Calculated properties

* Be3ZnRbF9 (P-6c2, no. 188): r2SCAN meta-GGA electron mass (in the ab plane) 0.64 m_e, electron mass (along c) 0.61 m_e
* InHg2CsBr4 (P1, no. 1): r2SCAN+rVV10 electron mass (at 21° from [011]) 1.1 m_e, electron mass (at 3° from the normal to the bc plane) 1.4 m_e, electron mass (at 19° from c) 2.8 m_e
* SrBa8Sb6 (R-3, no. 148): r2SCAN+rVV10 electron mass (in the ab plane) 0.42 m_e, electron mass (along c) 0.39 m_e
* NaSi (C2/c): r2SCAN meta-GGA electron mass (at 9° from [10−1]) 0.34 m_e, electron mass (along b) 0.50 m_e, electron mass (at 14° from [101]) 0.55 m_e
* Eu2SiSe4 (P2_1/m, no. 11): r2SCAN+rVV10 electron mass (at 2° from c) 0.38 m_e, electron mass (along b) 0.57 m_e, electron mass (at 2° from the normal to the bc plane) 0.64 m_e
* NaK3Se2 (Ibam, no. 72): r2SCAN+rVV10 electron mass (along a) 0.29 m_e, electron mass (along b) 0.30 m_e, electron mass (along c) 0.31 m_e
* MgSnI4 (C2/m): r2SCAN+rVV10 electron mass (along c) 0.28 m_e, electron mass (along b) 0.35 m_e, electron mass (normal to the bc plane) 19 m_e
* V2MgO4 (P1, no. 1): r2SCAN+U electron mass (at 2° from b) 3.5 m_e, electron mass (at 2° from the normal to the bc plane) 20 m_e
* Rb3AsSe4 (Pnma, no. 62): r2SCAN+rVV10 electron mass (along b) 0.45 m_e, electron mass (along a) 1.3 m_e, electron mass (along c) 1.5 m_e
* ZnCuRbSe2 (Cmme, no. 67): r2SCAN+rVV10 electron mass (along b) 0.25 m_e, electron mass (along a) 0.32 m_e, electron mass (along c) 0.34 m_e
* Li2KRbTe2 (P4mm, no. 99): r2SCAN+rVV10 electron mass (in the ab plane) 0.30 m_e, electron mass (along c) 0.25 m_e
* YNiF6 (P-1): r2SCAN+U electron mass (at 7° from [1−11]) 2.4 m_e, electron mass (at 15° from [11−1]) 5.0 m_e, electron mass (at 10° from [1−1−1]) 12 m_e
* In2TlNaI4 (P2/m, no. 10): r2SCAN+rVV10 electron mass (along [101]) 0.24 m_e, electron mass (along b) 0.28 m_e, electron mass (along [10−1]) 0.57 m_e
* Cu3FrO2 (P-3m1, no. 164): r2SCAN meta-GGA electron mass (in the ab plane) 0.79 m_e, electron mass (along c) 4.5 m_e
* Ba4Te3Se (Cmmm, no. 65): r2SCAN+rVV10 electron mass (along c) 0.38 m_e, electron mass (along a) 0.39 m_e, electron mass (along b) 0.43 m_e
* SrAl2Si2O8 (strontium aluminosilicate) (P-3c1, no. 165): r2SCAN meta-GGA electron mass (in the ab plane) 0.47 m_e, electron mass (along c) 0.51 m_e